Calculated properties

According to HSE06, Si_C near the SiO2/4H-SiC heterointerface, model 3 with both polar faces (6.4 Å deep in 4H-SiC from interface 1, SiO2 on the (0001) Si face, 4-fold Si-coordinated site) (remark: one site in one model) has a net spin magnetic moment in charge state +1 of 1 μB, a closest-neighbor bond length of the Si atom, to another Si, charge state +1 of 2.172 angstrom, an intrinsic atomic orbital (IAO) partial charge of Si in charge state +1 of -0.13 e and a largest atomic Hirshfeld spin population, on Si, charge state +1 of 0.23 μB.
At the HSE06 level, In interstitial near the amorphous Al2O3/amorphous InGaZn4O7 interface (0.7 Å from interface 2 in a-InGaZn4O7, bonded to 5 O for q = +3 and to 5 O for q = +1) (remark: one site in one model; the defect moves or rebonds away from this site) shows a net spin magnetic moment in charge state +3 of 0.00 μB, a minimum bond length at the In atom (In–O bond), charge state +3 of 2.097 angstrom and an intrinsic atomic orbital (IAO) partial charge of In in charge state +3 of 1.17 e.
At the rev-vdW-DF2 on r²SCAN+rVV10 geometries level, one O2 molecule on free-standing graphene with a six-atom hole (one ring) whose 6 rim atoms each carry one H (at the transition state for passing through) shows a total spin magnetic moment of 1.8 μB.
At the HSE06-D3(BJ) on r²SCAN+rVV10 geometries level, a single Cl atom on a freestanding 1H-WS2 monolayer with one S vacancy in the top surface (arriving from the lower side, at its landing site) shows a total spin magnetic moment of 1 μB and a calculated Γ-point band gap (80-atom sheet supercell) of 1.46 eV.
At the HSE06+D3(BJ) level, a V_O–H pair near the amorphous HfO2/1L MoS2 heterointerface (within non-crystalline HfO2, 1.1 Å from interface no. 1) (remark: one site in one model) shows a net spin magnetic moment in charge state +1 of 0.00 μB, a minimum bond length at the H atom (H–Hf bond), charge state +1 of 2.000 angstrom and an intrinsic atomic orbital (IAO) partial charge of H in charge state +1 of -0.33 e.
According to HSE06, an Al vacancy near the interface of Si3N4 on the polar faces of Al0.25Ga0.75N (5.8 Å into the Al0.25Ga0.75N from interface 1, the metal face, (0001), of Al0.25Ga0.75N against Si3N4, at a site bonded to 4 N) (remark: one site in one model) has a net spin magnetic moment in charge state -1 of 2 μB, a minimum N–N distance across the vacancy (q = -1) of 3.45 angstrom and a largest atomic Hirshfeld spin population, on N, charge state -1 of 0.74 μB.
According to HSE06+D3(BJ), the H interstitial near the amorphous HfO2/monolayer WSe2 interface (depth 0.3 Å in 1L-WSe2 (from interface 2), 1 O neighbours at q = +1, 1 Se neighbours at q = -1) (remark: one site in one model; the defect moves or rebonds away from this site; its depth differs with its charge) has a net spin magnetic moment in charge state +1 of 0.00 μB, a minimum bond length at the H atom (H–O bond), charge state +1 of 0.962 angstrom and an intrinsic atomic orbital (IAO) partial charge of H in charge state +1 of 0.39 e.
At the HSE06 level, near-interface C_O plus H in an a-HfO2/a-InGa3Zn2O8 stack (within non-crystalline HfO2, 0.1 Å from interface no. 1) (remark: one site in one model; its depth differs with its charge) shows a net spin magnetic moment in charge state +4 of 1 μB and a largest atomic Hirshfeld spin population, on C, charge state +4 of 0.37 μB.
At the HSE06 level, O interstitial near the amorphous HfO2/amorphous In2O3 interface (3.0 Å deep in the a-HfO2 layer measured from interface 2, with bonds to 3 Hf and 1 O when charged 0, and to 3 Hf when charged -2) (remark: one site in one model) shows a net spin magnetic moment in charge state 0 of 0.00 μB, a closest-neighbor bond length of the O atom, to another O, charge state 0 of 1.441 angstrom and an intrinsic atomic orbital (IAO) partial charge of O in charge state 0 of -0.44 e.
According to RPBE-D3(0) on r²SCAN+rVV10 geometries, an isolated P atom on free-standing pristine single-layer 1H-MoS2 (at the point of landing) has a total spin magnetic moment of 1 μB.
At the HSE06 level, an O vacancy with 2 N in place of 2 O beside it near the interface of amorphous SiO2 on amorphous InGaZnO4 (2.2 Å into the amorphous InGaZnO4 from interface 1) (remark: one site in one model) shows a net spin magnetic moment in charge state 0 of 0.00 μB.
According to HSE06, V_As near the HfO2/GaAs(001) interface (Ga-terminated GaAs) (depth 4.7 Å into GaAs from interface 1 (top cation-terminated GaAs(001)/HfO2 interface), bonded to 4 Ga) (remark: one site in one model; the defect moves or rebonds away from this site) has a net spin magnetic moment in charge state -2 of 1 μB, a minimum Ga–Ga distance across the vacancy (q = -2) of 2.51 angstrom and a largest atomic Hirshfeld spin population, on Ga, charge state -2 of 0.21 μB.
At the HSE06 level, interstitial C near the interface of Al2O3 on 4H-SiC(0001) (5.4 Å into the 4H-SiC from interface 2, the C face, (000-1), of 4H-SiC against Al2O3, bonded to 1 C + 2 Si at charge +2, bonded to 4 Si at charge -2) (remark: one site in one model; its depth differs with its charge) shows a net spin magnetic moment in charge state -1 of 1 μB, a closest-neighbor bond length of the C atom, to another C, charge state -1 of 1.415 angstrom, an intrinsic atomic orbital (IAO) partial charge of C in charge state -1 of -0.87 e and a largest atomic Hirshfeld spin population, on C, charge state -1 of 0.43 μB.
According to HSE06, Sc_Hf near the a-HfO2/a-InGaZn4O7 interface (a-HfO2 side, 0.7 Å from interface 1, site with 5 O nearest neighbors) (remark: one site in one model) has a net spin magnetic moment in charge state +1 of 0.00 μB, a minimum bond length at the Sc atom (Sc–O bond), charge state +1 of 1.954 angstrom and an intrinsic atomic orbital (IAO) partial charge of Sc in charge state +1 of 1.33 e.
According to HSE06, Al on Si's site near the interface of SiO2 on the polar faces of Al0.25Ga0.75N (1.3 Å into the amorphous SiO2 from interface 2, the N face, (000-1), of Al0.25Ga0.75N against SiO2, at a site bonded to 1 N + 3 O) (remark: one site in one model) has a net spin magnetic moment in charge state 0 of 1 μB, a minimum bond length at the Al atom (Al–O bond), charge state 0 of 1.777 angstrom, an intrinsic atomic orbital (IAO) partial charge of Al in charge state 0 of 1.31 e and a largest atomic Hirshfeld spin population, on O, charge state 0 of 0.79 μB.
According to HSE06, an O vacancy with added NH near the interface of amorphous Al2O3 on amorphous InGaZnO4 (0.2 Å into the amorphous InGaZnO4 from interface 1) (remark: one site in one model; the passivant doesn't stay bonded at the defect) has a net spin magnetic moment in charge state +5 of 1 μB and a largest atomic Hirshfeld spin population, on N, charge state +5 of 0.50 μB.
At the HSE06 level, P vacancy near the interface of coherently strained In0.5Ga0.5P on GaAs(001) (at a depth of 6.3 Å in the In0.5Ga0.5P from interface 1, with 2 Ga + 2 In as nearest neighbors) (remark: one site in one model) shows a net spin magnetic moment in charge state -1 of 0.00 μB and a shortest interatomic distance across the vacant site, Ga-In, for charge state q = -1 of 2.90 angstrom.
According to HSE06, an N-vacancy defect near the interface of pseudomorphically strained Al0.5Ga0.5N on GaN(0001) (1.5 Å into Al0.5Ga0.5N from interface 2, N-face (000-1) GaN against Al0.5Ga0.5N, site bonded to 2 Al + 2 Ga) (remark: one site in one model) has a net spin magnetic moment in charge state +3 of 0.00 μB and a shortest interatomic distance across the vacant site, Al-Ga, for charge state q = +3 of 3.97 angstrom.
According to HSE06, defect complex of an oxygen vacancy and an added nitrogen atom near the a-La2O3/a-SiO2 heterointerface (within non-crystalline La2O3, 1.8 Å from interface no. 1) (remark: one site in one model; the passivant doesn't stay bonded at the defect) has a net spin magnetic moment in charge state +3 of 2 μB, a minimum bond length at the N atom (N–O bond), charge state +3 of 1.237 angstrom, an intrinsic atomic orbital (IAO) partial charge of N in charge state +3 of -0.12 e and a largest atomic Hirshfeld spin population, on N, charge state +3 of 1.10 μB.
According to HSE06+D3(BJ), interstitial H near the h-BN/monolayer WSe2 interface (3.3 Å into the h-BN from interface 2, bonded to 1 N at charge +1, bonded to 2 B at charge -1) (remark: one site in one model) has a net spin magnetic moment in charge state -1 of 0.00 μB, a minimum bond length at the H atom (H–B bond), charge state -1 of 1.353 angstrom and an intrinsic atomic orbital (IAO) partial charge of H in charge state -1 of -0.04 e.
According to HSE06, Cl interstitial near the amorphous Al2O3/amorphous InGa3Zn2O8 interface (1.3 Å into the amorphous InGa3Zn2O8 layer from interface #2, charge-+1 geometry bonded to 1 Ga + 1 In + 1 Zn, charge--1 geometry bonded to 1 Ga + 1 Zn) (remark: one site in one model; the defect moves or rebonds away from this site) has a net spin magnetic moment in charge state 0 of 1 μB, a minimum bond length at the Cl atom (Cl–In bond), charge state 0 of 2.553 angstrom, an intrinsic atomic orbital (IAO) partial charge of Cl in charge state 0 of -0.31 e and a largest atomic Hirshfeld spin population, on O, charge state 0 of 0.63 μB.
At the HSE06 level, a regular Si-Si bond with added NH near the interface of Si4O5N2 on Si(001) (0.1 Å into the amorphous Si4O5N2 from interface 2) (remark: one site in one model) shows a net spin magnetic moment in charge state +2 of 0.00 μB.
According to r²SCAN+rVV10, one H atom on free-standing monolayer 1H-WSe2 with two Se vacancies, one in each face and as close as they can be (transition-state structure for through-plane transport) has a total spin magnetic moment of 1 μB.
At the HSE06 level, a Si dangling bond (backed by two Si and one O) with added F near the interface of HfSiO4 on Si(001) (0.6 Å into the Si from interface 2, the lower (001) face of Si against HfSiO4) (remark: one site in one model) shows a net spin magnetic moment in charge state 0 of 0.00 μB, a minimum bond length at the F atom (F–Si bond), charge state 0 of 1.601 angstrom and an intrinsic atomic orbital (IAO) partial charge of F in charge state 0 of -0.54 e.
According to HSE06, a Ge vacancy near the interface of SiO2 on Si0.75Ge0.25(110) strained to Si (8.7 Å into the Si0.75Ge0.25 from interface 1, at a site bonded to 2 Ge + 2 Si) (remark: one site in one model) has a net spin magnetic moment in charge state -2 of 0.00 μB and a shortest interatomic distance across the vacant site, Si-Ge, for charge state q = -2 of 2.83 angstrom.
According to HSE06+D3(BJ), interstitial O near the interface of amorphous Al2O3 on monolayer MoS2 (0.2 Å into the monolayer MoS2 from interface 1, bonded to 1 S at charge 0, bonded to 1 Al + 1 S at charge -2) (remark: one site in one model; the defect moves or rebonds away from this site) has a net spin magnetic moment in charge state 0 of 0.00 μB, a minimum bond length at the O atom (O–S bond), charge state 0 of 1.476 angstrom and an intrinsic atomic orbital (IAO) partial charge of O in charge state 0 of -0.84 e.
According to HSE06+D3(BJ), the O interstitial near the amorphous HfO2/monolayer WS2 interface (0.1 Å into the monolayer WS2 from interface 1, bonded to 1 S at charge 0, bonded to 1 H + 1 Hf at charge -2) (remark: one site in one model) has a net spin magnetic moment in charge state 0 of 0.00 μB, a minimum bond length at the O atom (O–S bond), charge state 0 of 1.498 angstrom and an intrinsic atomic orbital (IAO) partial charge of O in charge state 0 of -0.89 e.
According to HSE06, V_O + H near the interface of m-HfO2(001) on amorphous SiO2 (within non-crystalline SiO2, 2.0 Å from interface no. 1) (remark: one site in one model) has a net spin magnetic moment in charge state +1 of 0.00 μB, a minimum bond length at the H atom (H–Si bond), charge state +1 of 1.462 angstrom and an intrinsic atomic orbital (IAO) partial charge of H in charge state +1 of -0.20 e.
At the HSE06 level, interstitial H near the Si(110)/SiO2 interface (d = 0.3 Å into Si from interface 1, 1-fold Si coordination for q = +1, 1-fold for q = -1) (remark: one site in one model; its rebonding leaves an atom further out short of a bond) shows a net spin magnetic moment in charge state 0 of 1 μB, a minimum bond length at the H atom (H–Si bond), charge state 0 of 1.487 angstrom, an intrinsic atomic orbital (IAO) partial charge of H in charge state 0 of -0.13 e and a largest atomic Hirshfeld spin population, on Si, charge state 0 of 0.42 μB.
At the HSE06 level, an O vacancy with added N near the interface of SiO2 on GaN(1-100) (0.7 Å into the amorphous SiO2 from interface 1) (remark: one site in one model; the defect moves or rebonds away from this site) shows a net spin magnetic moment in charge state +1 of 0.00 μB, a minimum bond length at the N atom (N–O bond), charge state +1 of 1.511 angstrom and an intrinsic atomic orbital (IAO) partial charge of N in charge state +1 of -0.58 e.
According to HSE06, C dangling bond back-bonded to three C atoms near the SiO2/diamond(111) interface (0.9 Å into the diamond from interface 1) (remark: one site in one model) has a net spin magnetic moment in charge state +1 of 0.00 μB, a closest-neighbor bond length of the C atom, to another C, charge state +1 of 1.458 angstrom and an intrinsic atomic orbital (IAO) partial charge of C in charge state +1 of 0.27 e.
According to HSE06, defect complex of an oxygen vacancy and an added hydrogen atom near the a-HfO2/a-Al2O3 heterointerface (within non-crystalline Al2O3, 5.0 Å from interface no. 1) (remark: one site in one model; the passivant doesn't stay bonded at the defect; its depth differs with its charge) has a net spin magnetic moment in charge state +3 of 0.00 μB, a minimum bond length at the H atom (H–O bond), charge state +3 of 0.968 angstrom and an intrinsic atomic orbital (IAO) partial charge of H in charge state +3 of 0.40 e.